Computed values

r2SCAN+rVV10 run on FePd2Te6 (C2/m) finished: calculated 1L band gap = 0.00 eV
hybrid DFT (HSE06) run on HfSe2 (hafnium diselenide) (R-3m) finished: calculated 1L band gap = 1.32 eV
hybrid DFT (HSE06) run on Bi2O2Se (bismuth oxyselenide) (C2/c) finished: calculated 1L band gap = 2.47 eV
hybrid DFT (HSE06) run on C7H7ClCuN (P21/c) finished: calculated 1L band gap = 3.32 eV
hybrid DFT (HSE06) run on NbSe2Br2 (C2/m) finished: calculated 1L band gap = 2.09 eV
r2SCAN+rVV10 run on tin tantalum selenide SnTaSe4 (C2/m) finished: calculated 1L band gap = 0.00 eV
hybrid DFT (HSE06) run on ThH2Cl2 (R-3m) finished: calculated 1L band gap = 3.89 eV
hybrid DFT (HSE06) run on C7H6AgNO2 (Pna21) finished: calculated 1L band gap = 3.76 eV
hybrid DFT (HSE06) run on gallium tin iodide Ga2SnI6 (R3) finished: calculated 1L band gap = 3.05 eV
hybrid DFT (HSE06) run on WO(P2O7) (C2/m) finished: calculated 1L band gap = 3.69 eV
hybrid DFT (HSE06) run on BiOI (P4/nmm) finished: calculated 1L band gap = 2.34 eV
r2SCAN+rVV10 run on bismuth platinum telluride BiPt2Te2 (P63/mmc) finished: calculated 1L band gap = 0.00 eV